First-principles data

Q: What does DFT-PBEsol give for In3PAsSb(11-20) surface (space group No. 156) (4.4 Å film)?
A: The ionization energy is 5.09 eV.

Q: What does DFT (LDA) give for the (11-20) surface of h-MgO (space group P63/mmc) (8.8 Å film)?
A: The computed direct band gap is 3.098 eV.
Experimentally, bulk MgO (rock salt, Fm-3m) has a band gap of 7.7 eV.

Q: What does DFT-r2SCAN give for Si substituting for In in AlIn2GaAs4 (space group P-42m) (1 in 8)?
A: The a-axis lattice constant is 5.861 angstrom, the c lattice constant is 5.873 angstrom, the mean dopant–neighbour distance over the 4 closest atoms is 2.409 angstrom and the relative variation of the volume per atom is -1.108 %.

Task: estimate the DFT-r2SCAN result for a sheet of Ta2MoO8 (remark: doubtful).
Answer: ionization energy 9.22 eV